crystal & symmetry & system & method & remark & result \\
\hline
Hf1 Mn8 Ti2 Zn1 & #156 & W-for-Mn substitution ($\mathrm{W_{Mn}}$) (next to 3 Hf, 6 Mn and 3 Ti), 12.5% W-doped & SOGGA11 & - & average DOS within approximately ±0.4 eV of the Fermi level 1.219 states/eV per atom \\
Mo1 P3 Ta1 W1 & #146 & Cr-for-W substitution ($\mathrm{Cr_{W}}$), substitution level 1/4 & rMS-RPBEl & - & average DOS within approximately ±0.4 eV of the Fermi level 0.465 states/eV per atom \\
Ni1 Sn3 Sr1 & #107 & K-for-Sr substitution ($\mathrm{K_{Sr}}$), substitution level 1/5 & r²SCAN+SOC & - & average DOS within approximately ±0.4 eV of the Fermi level 0.354 states/eV per atom \\
MgAg2AsS4 & I-4 & neutral Mg vacancy, 32-atom cell & DFT-LDA & - & average DOS within approximately ±0.4 eV of the Fermi level 0.278 states/eV per atom \\
Ti2FePt & P4/mmm & - & GGA-PBEsol & - & average DOS within approximately ±0.4 eV of the Fermi level 0.915 states/eV per atom \\
V2PtSi2 & P4/mbm & - & HSEsol & - & average DOS within approximately ±0.4 eV of the Fermi level 0.473 states/eV per atom \\
Co2 Ga1 Hf1 & #123 & Al-for-Co substitution ($\mathrm{Al_{Co}}$), substitution level 1/16 & HSE & doubtful: the average over energy may be far from the value at the Fermi level itself, and can even change the other way & average DOS within approximately ±0.4 eV of the Fermi level 0.339 states/eV per atom \\
Fe5 Pd4 Pt1 & #123 & Li-for-Pd substitution ($\mathrm{Li_{Pd}}$) (site 1 of 2), 25% Li-doped & HSEsol & - & average DOS within approximately ±0.4 eV of the Fermi level 0.455 states/eV per atom; spin polarisation near the Fermi level -52.80 %; net spin magnetic moment per cell 17.45 Bohr magnetons; largest atomic spin magnetic moment 3.464 Bohr magnetons \\
Ir5 Sn7 & #107 & - & HSE & - & average DOS within approximately ±0.4 eV of the Fermi level 0.285 states/eV per atom \\
Ir2 Mg1 O6 & #136 & - & r²SCAN & - & average DOS within approximately ±0.4 eV of the Fermi level 0.481 states/eV per atom \\
Te4 V1 Zr1 & - & sheet & r²SCAN+rVV10 & - & average DOS within approximately ±0.4 eV of the Fermi level 0.456 states/eV per atom; spin polarisation near the Fermi level 58.39 %; largest atomic spin magnetic moment 1.824 Bohr magnetons \\
CaTi2O4-type iron(II,III) oxide & - & C-for-O substitution ($\mathrm{C_{O}}$) (site 2 of 3), substitution level 1/24 & HSE & - & average DOS within approximately ±0.4 eV of the Fermi level 0.001 states/eV per atom; net spin magnetic moment per cell 6 Bohr magnetons; largest atomic spin magnetic moment 4.127 Bohr magnetons \\
In1 Y2 Zn2 & #127 & - & MS-PBEl & - & average DOS within approximately ±0.4 eV of the Fermi level 0.710 states/eV per atom \\
L12 Ni$_3$Sn & #221 & Ag-for-Sn substitution ($\mathrm{Ag_{Sn}}$), substitution level 1/8 & DFT-LDA & - & average DOS within approximately ±0.4 eV of the Fermi level 1.087 states/eV per atom \\
C8 Mo1 Nb1 Zr6 & #12 & neutral Nb on the Zr site ($\mathrm{Nb_{Zr}}$) (site 3 of 3), cell size N$_{atoms}$ = 48 & HSE03 & - & average DOS within approximately ±0.4 eV of the Fermi level 0.202 states/eV per atom \\
In3 Pd2 & #164 & Ti-for-In substitution ($\mathrm{Ti_{In}}$) (11-fold site), 11.1% Ti-doped & GGA-PBEsol & - & average DOS within approximately ±0.4 eV of the Fermi level 0.412 states/eV per atom \\
ordered Ta$_{0.5}$Nb$_{0.5}$Ru$_2$Rh & #25 & neutral Nb vacancy ($\mathrm{V_{Nb}}$), cell size N$_{atoms}$ = 32 & GGA-PBEsol & - & average DOS within approximately ±0.4 eV of the Fermi level 1.045 states/eV per atom \\
Ga1 Ni1 Rh2 Sc4 & #166 & Y-for-Sc substitution ($\mathrm{Y_{Sc}}$) (next to 1 Ga, 3 Ni, 4 Rh and 6 Sc), substitution level 1/16 & r²SCAN+SOC & - & average DOS within approximately ±0.4 eV of the Fermi level 0.562 states/eV per atom \\
Rh2 Ru1 Zr3 & #123 & - & GGA-PBEsol & - & average DOS within approximately ±0.4 eV of the Fermi level 0.794 states/eV per atom \\
Ge3 La2 Rh4 Zn1 & #115 & neutral Rh on the Ge site ($\mathrm{Rh_{Ge}}$) (4-fold site), cell size N$_{atoms}$ = 30 & r²SCAN & - & average DOS within approximately ±0.4 eV of the Fermi level 0.545 states/eV per atom \\
Ga6 Rh4 Y1 & #187 & Fe-for-Rh substitution ($\mathrm{Fe_{Rh}}$) (10-fold site), substitution level 1/12 & r²SCAN+rVV10 & - & average DOS within approximately ±0.4 eV of the Fermi level 0.423 states/eV per atom \\
Ba1 Pt1 Zn1 & #194 & - & OFR2 & doubtful & average DOS within approximately ±0.4 eV of the Fermi level 0.400 states/eV per atom \\
ordered Ta$_{0.75}$Nb$_{0.25}$S$_2$ & #160 & - & optPBE-vdW & doubtful: the cells may differ in a second way, such as a distortion that only some of them made, so their differences needn't come from the stated change & average DOS within approximately ±0.4 eV of the Fermi level 0.642 states/eV per atom; enthalpy of mixing ΔH$_{mix}$ from the R3m end members TaS$_2$ and NbS$_2$ -2.999 meV per atom \\
La2Rh4AgSn3 & C222 & Sb substituting for Sn (8-fold site), 1 in 9 & r²SCAN & - & average DOS within approximately ±0.4 eV of the Fermi level 0.567 states/eV per atom \\